ZrLuGe₄ (Amm2) / r2SCAN / color coordinate L* 78 / redness (a*) 2 / colour coordinate b* 3 / CIELAB chroma C* 4
InAuHf₄ (P4/mmm) / r2SCAN / color coordinate L* 79 / redness (a*) -2 / colour coordinate b* 2 / CIELAB chroma C* 3
Ca3Ni4Ge2 (C2/m) / r2SCAN / color coordinate L* 75 / redness (a*) 5 / colour coordinate b* -2 / CIELAB chroma C* 5
GaZnNi₂ (P4/mmm) / r2SCAN / color coordinate L* 76 / redness (a*) 5 / colour coordinate b* 7 / CIELAB chroma C* 8
NiCoTe4 (P2/m) / r2SCAN+rVV10 / color coordinate L* 81 / redness (a*) 1 / colour coordinate b* 5 / CIELAB chroma C* 5
Al₃RhSc₃Ge₂ (P6̄2m) / r2SCAN / color coordinate L* 75 / redness (a*) 1 / colour coordinate b* -1 / CIELAB chroma C* 2
Sn₄Pd₁₅Y (P4/mmm) / r2SCAN / color coordinate L* 84 / redness (a*) -1 / colour coordinate b* 5 / CIELAB chroma C* 5
IrV₇ (I4/mmm) / r2SCAN / color coordinate L* 82 / redness (a*) 0.00 / colour coordinate b* 6 / CIELAB chroma C* 6
Y2TaB6 (P6/mmm) / r2SCAN / color coordinate L* 74 / redness (a*) 0.00 / colour coordinate b* 4 / CIELAB chroma C* 4
W₆V₅Ti (Immm) / r2SCAN / color coordinate L* 79 / redness (a*) 0.00 / colour coordinate b* 2 / CIELAB chroma C* 2
PtMg₅Y (Cmcm) / r2SCAN / color coordinate L* 88 / redness (a*) 0.00 / colour coordinate b* 2 / CIELAB chroma C* 2
BiAu₅Sr₆ (Cmmm) / r2SCAN / color coordinate L* 77 / redness (a*) -1 / colour coordinate b* 15 / CIELAB chroma C* 15
Ti6ZnAl (P4/mmm) / r2SCAN / color coordinate L* 79 / redness (a*) 0.00 / colour coordinate b* 3 / CIELAB chroma C* 3
Al₂Zn₃Pd₂ (C2/m) / r2SCAN / color coordinate L* 82 / redness (a*) 0.00 / colour coordinate b* 3 / CIELAB chroma C* 3
In9Ga2Bi (P4/mmm) / r2SCAN / color coordinate L* 95 / redness (a*) 0.00 / colour coordinate b* 0.00 / CIELAB chroma C* 0.00
ordered ScSb₀.₂As₀.₈ (I4/m) / r2SCAN / color coordinate L* 71 / redness (a*) 1 / colour coordinate b* 1 / CIELAB chroma C* 1
NbCo (Pnma) / r2SCAN / color coordinate L* 82 / redness (a*) 2 / colour coordinate b* 1 / CIELAB chroma C* 2
Ga₃SrBa (Cmcm) / r2SCAN / color coordinate L* 74 / redness (a*) 6 / colour coordinate b* 6 / CIELAB chroma C* 9
Bi₂Pt₂Te (P2₁/m) / r2SCAN+rVV10 / color coordinate L* 80 / redness (a*) 1 / colour coordinate b* 1 / CIELAB chroma C* 2
CrVSi₄ (C2/m) / r2SCAN / color coordinate L* 73 / redness (a*) -3 / colour coordinate b* -3 / CIELAB chroma C* 4
Ta6Nb5Ir (Immm) / r2SCAN / color coordinate L* 80 / redness (a*) 0.00 / colour coordinate b* 3 / CIELAB chroma C* 3
Ru₆Ti₅As (Immm) / r2SCAN / color coordinate L* 80 / redness (a*) 0.00 / colour coordinate b* -2 / CIELAB chroma C* 2
InAu₃Ag₃ (P6₃/m) / r2SCAN / color coordinate L* 92 / redness (a*) -4 / colour coordinate b* 17 / CIELAB chroma C* 18
IrMnO₄ (I4₁md) / r2SCAN+U / color coordinate L* 58 / redness (a*) -3 / colour coordinate b* -4 / CIELAB chroma C* 5